diamond cubic Si, Au–S defect pair (Au_{Si}–S_{Si}), energetically preferred configuration in each charge state | HSE06 (remark: a charge isn't stable at this strain) | change in defect formation energy at -2% biaxial strain in the (001) plane, most favorable orientation, charge state -1, Fermi level at the VBM -103 meV | change in defect formation energy at +2% biaxial strain in the (001) plane, most favorable orientation, charge state -1, Fermi level at the VBM -230 meV